Simulation summary

Task: estimate the vdW-DF2 result for rhombohedral BaI₆RbSrTl [R3, No. 146].
Answer: conduction-band effective mass 1.00 m0